Simulation summary

When rhombohedral Al2O3 (aluminum(III) oxide) (space group No. 160) (+2.4% uniaxial strain along [0001], other dimensions held) is calculated with rigid-ion Morse (force field), the lowest zone-center optical phonon frequency (negative if imaginary) is 137.2 cm-1.

We ran GGA-PBEsol on monoclinic Fe4PtNi3 (space group No. 12) and found that its formation energy from the elements is -0.09 eV per atom.

We ran GGA-PBE on tetragonal BaCa2PbO (space group No. 123) (+1% biaxial strain in the (100) plane, other dimensions held) (remark: without LO-TO splitting) and found that its highest phonon wavenumber at q = 0 (without LO–TO splitting) is 267 cm-1.

When tetragonal BaCd2PAs (space group No. 99) is calculated with r²SCAN, the formation energy from the elements is -0.64 eV per atom.

When Ti2N2O (space group Cmc21) (-2% biaxial strain in the (100) plane) is calculated with GGA-PBEsol, the V/N is 15.9 Å³ per atom.

We ran GGA-PBEsol on cubic MgGd (space group No. 221) (on the lattice of MgSc) and found that its C12 is 66.23 GPa, its C44 is 62.82 GPa, its maximum local spin moment is 6.933 μ_B and its VRH Poisson's ratio is 0.328.

We ran LDA on trigonal Ti2MoN3 (space group No. 164) and found that its DOS within ~0.2 eV of EF is 0.509 states/eV per atom.

We ran LDA on trigonal WMoS3Se (space group No. 156) and found that its calculated direct band gap is 1.605 eV.